[r2SCAN] amorphous In-Ga oxide (In:Ga = 2:1), O atom (bonded to 1 In and 2 Ga; 2.95 Å from the defect) at interstitial H (charge +1; as a hydroxyl; nearest metals Ga at 2.3 Å, In at 2.4 Å, Ga at 2.6 Å, In at 3.0 Å and In at 3.4 Å) (remark: not checked against measurements; a learned potential made the glass; without the cell's charged background, about 0.2 eV higher per unit of positive charge; with the core hole its sign may differ): initial-state O 1s core-level shift (CLS) from the mean O binding energy in the defect-free film = -0.51 eV, initial-state chemical shift of the O 1s XPS binding energy from the same atom's defect-free value = 0.00 eV
[RPBE] Bi diffusion along the Σ5 (210)[001] symmetric tilt grain boundary in fcc Cu (remark: the same calculation in r2SCAN missed its lab check): migration energy of the Bi–vacancy pair on Cu sites along [001] = 1.44 eV, migration energy of the Bi–vacancy pair on Cu sites along [12̄0] = 1.64 eV
[r²SCAN+rVV10//rev-vdW-DF2] reaction HfCp2(NH)Cl2* → HfCp2Cl2* + NH* on Hf/N-terminated HfN(100) (remark: this method puts whole depositions too far uphill): reaction energy with each species adsorbed separately = 1.35 eV
[r²SCAN+rVV10//rev-vdW-DF2] Si₃H₈ adsorbate on delta-Ni₂Si(100) indexed with b < a < c, Ni termination, precovered with Si at 13.4 nm⁻², A = 1.05 nm² (remark: the same calculation in rev-vdW-DF2 missed its lab check on clean surfaces; an adsorbate has partly split; it may split as it lands; it binds differently on the clean surface): shift in adsorption energy vs. the clean surface (positive if weaker) = 3.35 eV
[r2SCAN] cubic Y2O3 in Ia-3, interstitial O, charge 0, C1 symmetry, local vibrational mode: the only one, mainly a stretch of O-O (remark: its lab check passed, but had no case like this): harmonic wavenumber = 922 cm-1, harmonic LVM frequency with the defect's ¹⁶O replaced by ¹⁸O = 902 cm-1, localized-mode frequency in the harmonic approximation with an O at 1.48 Å from the defect's O labeled as ¹⁸O rather than ¹⁶O = 892 cm-1
[r2SCAN] amorphous In-Ga-Zn-O (In:Ga:Zn = 3:1:1), 11 non-hydroxyl O atoms (those within 4 Å of the defect) at interstitial H (charge -1; as a hydroxyl; nearest metals In at 2.3 Å, Zn at 2.3 Å, Zn at 2.6 Å, In at 2.7 Å and In at 2.8 Å) (remark: not checked against measurements; a learned potential made the glass; it may ionize in a larger cell; metals trap two of the electrons, and in HSE06 such forms are almost never as stable as charge +1; without the cell's charged background, about 0.2 eV higher per unit of positive charge): average initial-state O 1s BE shift vs. the same atoms in the defect-free cell = -0.07 eV
[(RPA+rSE)@PBEsol//r²SCAN+rVV10] Ge(100)-(2×1):H (one H on each dimer atom) with 1.6 H per nm² replaced by F, reaction H(surface) + HF(g) → F(surface) + H2(g), cell area 1.28 nm² (remark: r2SCAN+rVV10 missed its lab check on metals): mean energy of reaction for building up this coverage from zero = -0.59 eV
[HSE06] m-hafnium oxide, interstitial H neighboring a Ca atom occupying a Hf lattice site, most stable geometry for each charge state (remark: the pair may not be bound; not checked against measurements): defect relaxation volume in charge state -3 at EF = E_VBM = 12.2 Å³, defect relaxation volume in charge state -3 at EF = E_CBM = 12.0 Å³, change in formation energy per unit tensile biaxial strain in the (001) plane for charge state -3 with the Fermi level at the valence band maximum = -278 meV/%, dE^f/dε under [100] uniaxial tension, charge state -3, EF = EV = -185 meV/%
[B3LYP-D4/C-PCM] H₂SO₄-induced splitting of Al(OH)₂(H₂O)-NHAl(OH)₂(H₂O) (AlN model cluster) at its Al–N bond under aqueous conditions, 1 M pre-complexed etchant, +3 explicit H2O, new metal-ligand bond forms first (remark: this method missed its lab check; the metal has fewer neighbors than in many solids, so may react far more easily than its film; the metal may hold too few waters; ωB97M-V's barriers on metals are below measured ones; forms with a further bridge, which can be much lower, were left out): G(top) − G(bottom) at 25 °C for the two points that set the ωB97M-V barrier = 65.4 kJ/mol
[r2SCAN] ZnTe in F-43m, vacancy of Te next to a vacancy of Te, in its lowest form at each charge (remark: the pair may not be bound; one charge would lose its carrier to a band; not checked against measurements): (2+/4+) defect level above the top of the valence band = -0.13 eV, shift per unit pressure of the (+4/+2) defect level measured from the valence band edge, ET − EV = -153 meV/GPa, linear pressure coefficient of E_CBM − ε(+4/+2) = 254 meV/GPa
[LAK ΔSCF on r²SCAN geometries] Ga-Zn-O in the amorphous phase (Ga:Zn at. ratio 1:1), metal with a share of the trapped electrons at an O vacancy (charge 0) (remark: not checked against measurements; a learned potential made the glass; some sites include a lasting rearrangement of the glass): Zn 2p BE shift vs. the defect-free film's Zn mean (highest of 21 sites occupied by Zn) = 0.75 eV, 1σ scatter in ΔEB(Zn 2p) over 21 sites where the atom is Zn = 0.30 eV, mean Zn 2p core-level binding-energy shift over the 5 sites bonded to 2 O (relative to the Zn mean in the defect-free film) = 0.35 eV, mean Zn 2p core-level binding-energy shift over the 16 sites bonded to 3 O (relative to the Zn mean in the defect-free film) = 0.06 eV
[HSE06-D3//r²SCAN+rVV10] iPrOH adsorbed on hydroxylated β-Ga2O3(010), with 5.8 terminal OH and 5.8 bridging OH per nm², coverage 0.73 per nm², intact (remark: not checked against measurements): adsorbate binding energy Eb (more negative = stronger binding) = -1.04 eV
[r²SCAN on HSE06 geometries] 3C-silicon carbide, Pt atom occupying a Si lattice site, 3C polytype, charge +1, spin 1/2, about C1 symmetry, nucleus: Pt with 4 C at 2.01 to 2.03 Å, part of the defect and with the most spin (remark: transition-metal guests' couplings missed their lab check; the orbital term is left out, and may be large; in a test radical the isotropic part was over 25% off the all-electron value): axial hyperfine parameter b for platinum-195 (defined by A∥ = a + 2b) = 306 MHz
[r²SCAN+rVV10] α-cristobalite SiO₂(101) with a single-silanol density of 4.9 nm⁻², band of the antisymmetric Mo-Cl stretch of Cl bonded to Mo (mixed with the skeletal bend at Mo bonded to two Cl, N and two O; one mode per cell) at the reacting site after the step O-MoOCl3* + NH3 → O-MoOCl2(NH2)* + HCl (earlier: MoOCl4 binds at O-H and loses Cl as HCl), simulation cell of 1.6 nm² (remark: such values missed their lab check in r2SCAN+rVV10; the product may have lower forms; less sure, as it couples to atoms that were held): harmonic wavenumber = 309 cm-1, harmonic freq. (deuterated, H → D) = 297 cm-1
[RPBE on r²SCAN geometries] Pd₂Si (palladium silicide) in P6̄2m, K atom occupying a Si lattice site, lowest-energy inequivalent site (remark: not checked against measurements): solution energy of K relative to bulk K and bulk Si = 3.42 eV
[PBEsol] NH₂/NH-terminated β-Si₃N₄(0001) (6.0 NH₂ nm⁻², 6.0 NH nm⁻²), band of the symmetric N-H stretch of weakly hydrogen-bonded NH2 bonded to Hf and Si (one mode per cell) at the reacting site before the step N-H* + N-HfCl3* → (N)2HfCl2* + HCl (earlier: HfCl4 binds at N-H and loses Cl as HCl), simulation cell of 1.5 nm²: average length of the stretching bonds = 1.027 Å
[LAK on r²SCAN geometries] amorphous In-Zn oxide (In:Zn = 1:1), In atom (bonded to 5 O; to 6 O without the defect; 2.80 Å from the defect) at interstitial H (charge -1; as a hydroxyl; nearest metals Zn at 2.5 Å, Zn at 2.7 Å, In at 2.8 Å, In at 2.8 Å and In at 3.0 Å) (remark: such values missed their lab check, which had only other elements; a learned potential made the glass; it may ionize in a larger cell; metals trap two of the electrons, and in HSE06 such forms are almost never as stable as charge +1): ¹¹⁵In quadrupolar coupling constant C_Q = 206 MHz
[r2SCAN] Al₃Sc (scandium trialuminide) in Pm3̄m, unsupported (111) film with a thickness of 0.47 nm, made, 2-monolayer film, J ∥ [12̄1], 300 K (remark: not checked against measurements): conductivity normalised by its bulk value at the same constant τ = 0.671
[G0W0@ωB97X-D3(BJ)//ωB97X-D3(BJ)] gaseous GeHCl2, name: dichlorogermyl radical (remark: not checked against measurements): electron binding energy of occupied level 13, numbered downward from the highest with degenerate levels taken together = 25.7 eV
[RPBE//rev-vdW-DF2] Al(CH₃)₃ on Rh(211) with 7.5 preadsorbed CH₃ per nm², A = 1.07 nm² (remark: the same calculation in rev-vdW-DF2 missed its lab check on clean surfaces; an adsorbed state may be short-lived; it may split as it lands): adsorption energy ΔE_ads (exothermic negative) = 0.23 eV
[HSE06] monoclinic ZrO2 in P21/c, F on O's site next to Y on Zr's site, charge +1, spin 1/2, on the O site with 3 Zr at a mean 2.09 Å, about C1 symmetry, nucleus: O with 3 Zr at 2.07 to 2.18 Å, 2.59 Å from the atom with the most spin: isotropic ¹⁷O hyperfine constant A_iso = -19.0 MHz, electron–nuclear dipolar coupling constant T for ¹⁷O (A∥ = A_iso + 2T) = -19.3 MHz, ¹⁷O quadrupole coupling constant = -1.83 MHz, η_EFG = 0.57, atomic spin population (Voronoi partitioning) = 0.115 electrons, net s-electron spin within the atom's projector augmented-wave sphere = 0.003 electrons
[r²SCAN + transition-state theory] H interstitial defect in a low-density amorphous InGaZnO₄ network (4.75 g cm⁻³) (remark: a learned potential made the glass; the activation energy is too high, to judge by measurements): inter-sample standard deviation of the diffusivity activation energy, charge state +1, between 100 and 400 °C = 0.24 eV
[r²SCAN+rVV10] freestanding (111)-oriented Hf₀.₅Zr₀.₅O₂ thin film 6 cation layers thick, cut from the ferroelectric orthorhombic Pca2_1 phase, polarization along c, alternating Hf and Zr planes, 1×2 surface cell, 2 × (OH⁻ on +P, H⁺ on −P), 2 Y on Hf sites and 1 O vacancy per 91 Å² cell, dopants in the surface cation layer on the −P side (remark: not checked against measurements; includes a lasting rearrangement of the host): layer-resolved mean bond-vector change on doping, cation layer 1 from the positive polar surface = 0.00 Å, layer-resolved mean bond-vector change on doping, cation layer 2 from the positive polar surface = 0.00 Å, layer-resolved mean bond-vector change on doping, cation layer 3 from the positive polar surface = 0.01 Å, layer-resolved mean bond-vector change on doping, cation layer 4 from the positive polar surface = 0.02 Å, layer-resolved mean bond-vector change on doping, cation layer 5 from the positive polar surface = 0.12 Å, layer-resolved mean bond-vector change on doping, cation layer 6 from the positive polar surface = 0.47 Å
[LAK on r²SCAN geometries] amorphous Ga-Zn oxide (Ga:Zn = 1:2), O atom (bonded to 4 Zn; 3.52 Å from the defect) at interstitial H (charge -1; as H on metal; nearest metals Zn at 1.7 Å, Ga at 1.7 Å, Zn at 2.7 Å, Zn at 3.0 Å and Zn at 3.1 Å) (remark: such values missed their lab check; a learned potential made the glass; usually not the lowest form at this charge): C_Q (e²qQ/h) of ¹⁷O = -1.88 MHz
[rev-vdW-DF2] clean Ru(0001) surface, band of the symmetric Ru-Si stretch of SiH bonded to three Ru (one mode per cell) at the reacting site after the step SiH3* → SiH2* + H* (earlier: SiH4 dissociates at its bond to H), simulation cell of 1.0 nm² (remark: not checked against measurements; other bonds also changed, which the equation doesn't show; the product may have lower forms): IR intensity per cell with the field normal to the surface = 2.7 km/mol
[HSE06 on r²SCAN geometries] amorphous In-Ga-Zn-O (In:Ga:Zn = 1:4:1), Zn atom (bonded to 4 O; 2.94 Å from the defect) at an O vacancy holding two H (charge 0; as two H on metals; the missing O was bonded to 1 In, 1 Ga and 1 Zn; nearest metals Zn at 2.1 Å, Ga at 2.2 Å, In at 2.6 Å, Ga at 2.8 Å and Zn at 3.1 Å) (remark: such values missed their lab check; a learned potential made the glass): ⁶⁷Zn C_Q = 9.7 MHz
[r2SCAN] NbSi₂ (niobium disilicide) in P6₂22, unsupported (101̄1) film with a thickness of 0.43 nm, made, [12̄10] transport at 300 K, 11-atomic-layer slab with two Si-terminated surfaces, each cleaved 0.67 Å above the underlying Si layer, from projections onto atom-centered spheres (remark: the relaxation wasn't fully converged; magnetic here, unlike the bulk, perhaps spuriously; functionals differ widely on its moments; very sensitive to the Fermi level): relative contribution of atomic layer 7 from the top (niobium) to the ballistic conductance = 26.8 %, relative contribution of atomic layer 8 from the top (silicon) to the ballistic conductance = 2.5 %, relative contribution of atomic layer 9 from the top (silicon) to the ballistic conductance = 4.0 %, relative contribution of atomic layer 10 from the top (silicon) to the ballistic conductance = 4.0 %, relative contribution of atomic layer 11 from the top (silicon) to the ballistic conductance = 3.4 %
[DD-RSH-CAM] GaAl₃P₄ in P4̄3m, Fe atom occupying a Ga lattice site, chemically ordered alloy (remark: less sure for a partly filled d or f shell; this method missed its lab check): (-/0) defect level above the top of the valence band = 1.17 eV, (-/0) defect level below the bottom of the conduction band = 1.30 eV
[r²SCAN on HSE06 geometries] hexagonal lanthanum oxide, F atom occupying an O lattice site neighboring an Al atom occupying a La lattice site, charge 0, spin 1/2, on the O site with 6 La at a mean 2.73 Å, about C1 symmetry, nucleus: La with 7 O at 2.33 to 2.87 Å, 3.7 Å from the atom with the most spin (remark: the cell is far too small for this state; the isotropic part lacks core polarization): ¹³⁹La isotropic hyperfine coupling constant = 36.6 MHz, anisotropic ¹³⁹La hyperfine coupling constant b (A∥ = a + 2b) = 4.96 MHz
[B3LYP-D4/C-PCM] F⁻-induced Si-Ge bond rupture with NH₄⁺ present in the SiH(GeH₃)(OH)-GeH₃ cluster model of SiGe in aqueous media, reactants plus 3 explicit H2O, preformed etchant complex conc. 1 M, associative mechanism (remark: this method missed its lab check; ωB97M-V's barriers for Ge and SiGe are far above those from measured etch rates): G(top) − G(bottom) at 25 °C for the two points that set the ωB97M-V barrier = 66.9 kJ/mol
[LC-ωPBE-D3(BJ)/SMD//B3LYP-D4] the aqueous oxidation of the Si-H bond of Si(OH)3-H by H2O2 with HCl, 3 further explicit waters, etchant at 1 mol/L, its parts already together, multistep oxidation (remark: this method missed its lab check; the change with temperature is unreliable): log10 of the per-bond transition state theory rate in s⁻¹ at 80 °C with 1 M preformed etchant complex = -7.4
[ωB97M-V/C-PCM//B3LYP-D4] SiF₃-Si(GeH₃)₃/H2O etch reaction (SiGe cluster model, Si-Si bond breaking, aqueous), associative mechanism in pure water, 3 extra explicit H2O, alternative to the lowest-energy path found (remark: this method missed its lab check): ΔG‡(25 °C, largest rise from reactants or any earlier minimum) = 90.4 kJ/mol